DFT results

- Zn2GaNO2(100) slab (Cmc21), film 9.6 angstroms in thickness: DFT-HSE06 theoretical band gap 2.89 eV
- Co3Ni3Cu (P63/m): DFT (LDA) density of states within about 0.4 eV of the Fermi level 1.222 states/eV per atom, spin polarisation near the Fermi level -67.36 %, largest spin moment on one atom 1.604 μB
- SrPt2SnAs(010) slab (P21/m), film 4.5 angstroms in thickness: DFT-HSE06 density of states within about 0.2 eV of the Fermi level 0.237 states/eV per atom
- Cd4Zn3S5Te2 (R3m), neutral Te-on-Cd antisite (site 2 of 4), 42-atom cell: DFT-HSE06 theoretical widest gap near the Fermi level 0.646 eV, theoretical gap between filled and empty levels 0.646 eV